At the r2SCAN+U level, monoclinic Cs$_{5}$NiO$_{4}$ (P2$_{1}$/c, #14) shows a mass per unit volume of 4.48 g/cm^3 and an energy above the lowest-energy combination of other phases of 43 meV/atom.